DFT results

monoclinic ZrO2 (space group P21/c), Cu on Zr's site, charge 0, spin 1/2, about C1 symmetry, nucleus: Zr with 7 O at 2.08 to 2.18 Å, 2.08 Å from the atom with the most spin by DFT-HSE06 (remark: hardly checked against measurements for such a metal; the isotropic part lacks core polarization) -> ⁹¹Zr anisotropic hyperfine coupling constant b (A∥ = a + 2b) -0.47 MHz
ordered Hf0.5Zr0.5O2 (space group Pc), vacancy–vacancy defect pair (Vac_Hf–Vac_O), polar orthorhombic phase, Hf and Zr in alternate (001) planes, charge -1, spin 1/2, on the O site with 2 Hf and 1 Zr at a mean 2.11 Å, about C1 symmetry, nucleus: Zr with 7 O at 2.04 to 2.29 Å, 2.1 Å from the atom with the most spin by r2SCAN on HSE06 geometries (remark: this charge is never the stable one; the isotropic part lacks core polarization; in a test radical the isotropic part was over 25% off the all-electron value) -> ⁹¹Zr anisotropic hyperfine coupling constant b (A∥ = a + 2b) -0.39 MHz